Computed values

Task: estimate the r2SCAN+rVV10 result for amorphous hafnium-silicon-oxygen (16.7 at.% Hf, 16.7 at.% Si and 66.7 at.% O) (remark: a learned potential made the glass).
Answer: optical relative permittivity ε_opt 3.09 and static dielectric constant ε0 9.43

Q: What does r2SCAN+rVV10 give for amorphous Si42Hf32Ge26 oxide (remark: a learned potential made the glass; the cells have voids)?
A: The optical relative permittivity ε_opt is 2.85 and the static dielectric constant ε0 is 7.25.

Q: What does r2SCAN+rVV10 give for amorphous Al₀.₇₄Si₀.₁₈Y₀.₀₈Ox (remark: a learned potential made the glass)?
A: The optical relative permittivity ε_opt is 2.80 and the static dielectric constant ε0 is 8.61.

Q: What does r2SCAN+rVV10 give for amorphous Zr₀.₅₄Hf₀.₃₈Lu₀.₀₈Ox (remark: a learned potential made the glass)?
A: The optical relative permittivity ε_opt is 4.59 and the static dielectric constant ε0 is 24.2.

Q: What does r2SCAN+rVV10 give for amorphous Se₀.₆₈As₀.₂₄Te₀.₀₈ (remark: a learned potential made the glass)?
A: The optical relative permittivity ε_opt is 8.93 and the static dielectric constant ε0 is 14.4.

Q: What does r2SCAN+rVV10 give for amorphous silicon aluminum oxynitride (Si₀.₇₃Al₀.₂₇O₁.₃₅₆N₀.₃₃₉) (remark: a learned potential made the glass)?
A: The optical relative permittivity ε_opt is 2.66 and the static dielectric constant ε0 is 5.50.

Task: estimate the r2SCAN+rVV10 result for amorphous Zr57Ba33Ti10 oxide (remark: a learned potential made the glass).
Answer: optical relative permittivity ε_opt 3.97 and static dielectric constant ε0 18.8

Task: estimate the r2SCAN+rVV10 result for amorphous silicon aluminum boron oxynitride (Si₀.₇Al₀.₂₄B₀.₀₆O₀.₄₄₂N₀.₉₃₉) (remark: a learned potential made the glass).
Answer: optical relative permittivity ε_opt 3.56 and static dielectric constant ε0 8.33

Q: What does r2SCAN+rVV10 give for amorphous zinc tin indium oxide (Sn/(Zn+Sn+In) = 0.18, In/(Zn+Sn+In) = 0.12) (remark: a learned potential made the glass)?
A: The optical relative permittivity ε_opt is 4.35 and the static dielectric constant ε0 is 13.8.

Task: estimate the r2SCAN+rVV10 result for amorphous Al61B39 oxide (remark: a learned potential made the glass).
Answer: optical relative permittivity ε_opt 2.53 and static dielectric constant ε0 6.67

Q: What does r2SCAN+rVV10 give for amorphous Hf₀.₇₅Ti₀.₁₆Sr₀.₀₉Ox (remark: a learned potential made the glass)?
A: The optical relative permittivity ε_opt is 4.36 and the static dielectric constant ε0 is 19.2.

Q: What does r2SCAN+rVV10 give for amorphous germanium tellurium oxide (Ge/(Ge+Te) = 0.22) (remark: a learned potential made the glass)?
A: The optical relative permittivity ε_opt is 4.18 and the static dielectric constant ε0 is 17.3.

Q: What does r2SCAN+rVV10 give for amorphous Al₀.₄₈Li₀.₃₅Si₀.₁₇Ox (remark: a learned potential made the glass)?
A: The optical relative permittivity ε_opt is 2.55 and the static dielectric constant ε0 is 8.02.

Task: estimate the r2SCAN+rVV10 result for amorphous Si72Ca17Al11 oxynitride with 59% N (remark: a learned potential made the glass).
Answer: optical relative permittivity ε_opt 3.48 and static dielectric constant ε0 8.86

Q: What does r2SCAN+rVV10 give for amorphous silicon oxynitride (SiO₁.₂₄N₀.₅₀₇) (remark: a learned potential made the glass; the cells have voids)?
A: The optical relative permittivity ε_opt is 2.60 and the static dielectric constant ε0 is 4.87.

Task: estimate the r2SCAN+rVV10 result for amorphous Ta₀.₉₄Al₀.₀₆Ox (remark: a learned potential made the glass).
Answer: optical relative permittivity ε_opt 4.24 and static dielectric constant ε0 19.7

Q: What does r2SCAN+rVV10 give for amorphous Si89Ca11 oxynitride with 27% N (remark: a learned potential made the glass)?
A: The optical relative permittivity ε_opt is 2.70 and the static dielectric constant ε0 is 6.14.

Q: What does r2SCAN+rVV10 give for amorphous germanium-arsenic-selenium (20 at.% Ge, 30 at.% As and 50 at.% Se) (remark: a learned potential made the glass)?
A: The optical relative permittivity ε_opt is 8.20 and the static dielectric constant ε0 is 11.7.

Task: estimate the r2SCAN+rVV10 result for amorphous Si₀.₆Ca₀.₃Al₀.₁Ox (remark: a learned potential made the glass).
Answer: optical relative permittivity ε_opt 2.50 and static dielectric constant ε0 6.79

Task: estimate the r2SCAN+rVV10 result for amorphous Se₀.₅₅Ge₀.₂₅Sb₀.₁₄Te₀.₀₆ (remark: a learned potential made the glass).
Answer: optical relative permittivity ε_opt 9.16 and static dielectric constant ε0 20.3

Task: estimate the r2SCAN+rVV10 result for amorphous Hf₀.₅₁Al₀.₂₉Ta₀.₂Ox (remark: a learned potential made the glass).
Answer: optical relative permittivity ε_opt 3.88 and static dielectric constant ε0 14.8

Q: What does r2SCAN+rVV10 give for amorphous Hf67Ga27Zr6 oxide (remark: a learned potential made the glass)?
A: The optical relative permittivity ε_opt is 4.18 and the static dielectric constant ε0 is 18.0.

Q: What does r2SCAN+rVV10 give for amorphous Si₀.₅K₀.₃B₀.₁₃Na₀.₀₇Ox (remark: a learned potential made the glass; the cells have voids)?
A: The optical relative permittivity ε_opt is 2.20 and the static dielectric constant ε0 is 5.56.

Q: What does r2SCAN+rVV10 give for amorphous Se₀.₆₃S₀.₃₂Ge₀.₀₅ (remark: a learned potential made the glass)?
A: The optical relative permittivity ε_opt is 6.21 and the static dielectric constant ε0 is 7.13.